Formula & Symmetry & Case & Functional & Remark & Result \\
\hline
NiPd3Ge2Si2 & Pm & - & RPBE & - & calculated bandgap 0.0 eV \\
NbSSe & R3m & sheet, 2 layers & PBE+D3(BJ) & doubtful & E$_{vac}$ − E$_F$ 5.9 eV \\
orthorhombic PdNiSi$_2$ & #31 & Va$_{\mathrm{Si}}^{0}$ center (site 2 of 2), 32-atom supercell, referenced to the pure elements & vdW-DF & doubtful: it includes the strain energy of another functional's geometry & E$_{form}$ -0.2 eV \\
rhombohedral Cd$_2$Zn$_3$S$_3$Se$_2$ & #160 & (11$\bar{2}$0) facet, film thickness 5.9 Å & LAK & - & calculated bandgap 2.7 eV \\
pyrite-type PtBi$_2$ & - & (001) facet, film thickness 6.8 Å & DFT-PBE & - & mean NN distance 2.729 Å; film thickness (nucleus to nucleus) 4.864 Å; min. internuclear distance 2.725 Å \\
triclinic Mg$_4$SnGeSi$_2$N$_8$ & #1 & - & WC & doubtful: it includes the strain energy of another functional's geometry & enthalpy of mixing ΔH$_{mix}$ from the Pc end members Mg$_2$GeSiN$_4$ and Mg$_2$SnSiN$_4$ 6.835 meV/atom \\
monoclinic ordered W$_{0.5}$Mo$_{0.5}$Si$_2$ & #12 & (100) facet, film thickness 11.7 Å & revPBE & doubtful: it includes the strain energy of another functional's geometry & surface energy 2.4 J m⁻² \\
chalcopyrite CdSiAs$_2$ & - & (110) facet, film thickness 6.3 Å & DFT-PBEsol & doubtful: it includes the strain energy of another functional's geometry & surface energy 0.6 J m⁻² \\
tetragonal Pd$_5$InAs & #123 & Co$_{\mathrm{Pd}}$ center (12-fold site), substituted fraction x = 1/20 & DFT-PBEsol & - & DOS within ~0.4 eV of E$_F$ 0.344 states/eV per atom; spin polarization near the Fermi level -34.15 %; net spin magnetic moment per cell 0.912 μB; highest spin moment of any atom 1.238 μB \\
CsK3Pb2O6 & Pm & - & HSE03 & - & calculated bandgap 2.5 eV \\
tetragonal Na$_4$Li$_2$MnCl$_8$ & #139 & - & DFT-PBE & - & average volume per atom 23 Å³/atom \\
trigonal ZrSeTe & #156 & free-standing 2D crystal, 2 layers thick & rev-vdW-DF2 & - & calculated bandgap 0.0 eV \\
trigonal TaWS$_4$ & #164 & S$_{\mathrm{W}}^{0}$ center, supercell of 36 atoms & DFT (LDA) & - & DOS within ~0.4 eV of E$_F$ 0.422 states/eV per atom \\
trigonal Sc$_2$YN$_3$ & #164 & (10$\bar{1}$0) facet, film thickness 8.5 Å & DFT-PBEsol & - & E$_{vac}$ − E$_F$ 3.7 eV \\
FeB-type TiSi & #62 & (001) facet, film thickness 5.0 Å & SevenNet-l3i5 (machine-learned potential) & - & surface energy 2.2 J m⁻² \\
tetragonal ordered Hf$_{0.5}$Zr$_{0.5}$N & #141 & - & DFT-PBE & - & DOS within ~0.4 eV of E$_F$ 0.320 states/eV per atom \\